First-principles data

Q: What does a mean-field microkinetic model on rev-vdW-DF2 (worse than guessing on published processes) give for thermal ALD of Rh on Rh(111) from Rh(EtCp)(chd), then O2 (doses: 10 Pa for 2 s then 100 Pa for 10 s, with 5 s purges, chd: 1,3-cyclohexadiene) (remark: this model missed its lab check; the model has no sink for the precursor's carbon, so any that stays limits growth; no growth of Rh, with solid C favoured; that may be false, as this functional puts deposition too far uphill)?
A: The net Rh GPC at 100 °C is 0.00 atoms/nm².